DFT results

As2In7P5 (C2, no. 5), C2 order with 52% unlike pairs by DFT (PBEsol) → total energy with respect to the C2 configuration with 48% unlike-atom pairs -0.379 meV/atom